We ran transition-state theory on r2SCAN+rVV10 (no better than guessing on published processes) on the initial uptake of MoCl5 after the inhibitor hexafluoroacetylacetone (enol) (100 Pa; a layer with a one-molecule gap in each cell wherever it stays) on uncovered W(110) vs. NH2/NH-terminated amorphous Si3N4 (4.3 and 4.3 per nm² respectively) (10 Pa precursor partial pressure) (remark: this method missed its lab check on sticking probabilities; first steps on ideal surfaces, not a film's selectivity; one patch of a glass that a learned potential made; the slab has a lower form; this approach missed its lab check on selectivity; uptake on Si3N4 is rough; uptake on W(110) may be too high) and found that its log10 of the uptake rate on W(110) over that on Si3N4 (250 °C) is 3.8, its log10 of the uptake rate on W(110) over that on Si3N4 (400 °C) is 4.1 and its log10 of the uptake rate on W(110) over that on Si3N4 (550 °C) is 4.2.